Computed values

Q: What does GGA-PBEsol give for Co$_2$Ge$_3$ [C2/c, No. 15]?
A: The θ$_D$ from the mean sound velocity is 392.5 K.

Q: What does r²SCAN give for a neutral Pt vacancy in NbPtPd4 [Cmmm] (36-atom cell, from the pure elements)?
A: The E$_f$ is 1.80 eV.

Q: What does r²SCAN give for a zinc metatitanate(010) slab [P$\bar{1}$, No. 2] (9.7 Å thick)?
A: The electron affinity (EA) is 3.65 eV.

Q: What does r²SCAN+D3(BJ) give for a sheet of ZrSn2Se6 [P-31m] (1 layer)?
A: The IP is 6.43 eV.

Task: estimate the r²SCAN result for a neutral copper self-interstitial (Cu$_{\mathrm{i}}$) in kaliochalcite (KH$_3$Cu$_2$S$_2$O$_{10}$) (supercell size: 36 atoms).
Answer: largest host-atom relaxation distance 1.251 Å

Task: estimate the HSE result for indium incorporated on the lead sublattice (In$_{\mathrm{Pb}}$) (site 2 of 2) in PZT 50/50 [R3m, No. 160] (1 in every 8 substituted).
Answer: energy of substitution 1.12 eV

Q: What does PET-OMAD-S (machine-learned potential) give for Pd3AgCu2 [P-3m1]?
A: The bulk elastic modulus is 164 GPa.

Task: estimate the PBEsol+DMFT result for a neutral N vacancy (site 2 of 3) in Ti3CrCN3 [R3m] (32-atom cell).
Answer: largest long-lived d-shell local moment in the paramagnetic state 2.234 μB and largest instantaneous d-shell magnetic moment 2.636 μB

Task: estimate the HSE result for Sc$_2$Fe$_3$Al [P6$_3$/mmc, No. 194].
Answer: calculated band gap 0.00 eV

Task: estimate the GGA-PBEsol result for MgHf$_2$C [R3m, No. 160].
Answer: V/N 17.8 Å3/atom

Q: What does GGA-PBEsol give for a FeCr$_2$Se$_4$(010) slab [C2/m, No. 12] (9.0 Å thick)?
A: The workfunction is 4.85 eV.

Q: What does PBEsol+DMFT give for a (100)-oriented film of ZrVSb (≈8-Å-thick layer with the outermost Sb substituted by P, indices in the ordered crystal's lattice basis)?
A: The largest long-lived d-shell local moment in the paramagnetic state is 2.148 μB and the largest instantaneous d-shell magnetic moment is 2.788 μB.

Q: What does GAM give for A15 Mo$_3$Pt [Pm$\bar{3}$n, No. 223]?
A: The DOS near E$_F$ (about ±0.4 eV) is 1.032 states/eV per atom.

Q: What does r²SCAN give for molybdenum incorporated on the silver sublattice (Mo$_{\mathrm{Ag}}$) in chalcopyrite silver indium telluride (25% Mo doping) (remark: doubtful: the run may have ended in a false, metastable or unconverged electronic or spin state)?
A: The total magnetization of the cell is 0.981 μB and the maximum local spin moment is 0.705 μB.

Task: estimate the GGA-PBEsol result for Ta3Mo5 [I4mm] (remark: without LO-TO splitting).
Answer: top zone-centre optical mode 263 cm^-1

Q: What does SevenNet-l3i5 (machine-learned potential) give for Cs$_2$K$_2$CdAs$_2$ [R$\bar{3}$m, No. 166]?
A: The arithmetic mean of the Voigt and Reuss shear moduli is 4.96 GPa, the Hill-averaged Young's modulus is 13.18 GPa, the elastic constant C$_{11}$ is 19.05 GPa, the elastic constant C$_{12}$ is 8.07 GPa, the elastic constant C$_{13}$ is 9.38 GPa and the elastic constant C$_{33}$ is 24.25 GPa.